DFT results

r2SCAN+rVV10 predicts that orthorhombic LiCe2N3 (space group Immm) has a density of 6.87 g/cm³, an energy above competing phases of 74 meV/atom and a cohesive energy of 5.48 eV/atom.
r2SCAN+rVV10 gives hexagonal CsCu3S3 (space group P-62m) a net magnetic moment of 0.0 μB/atom.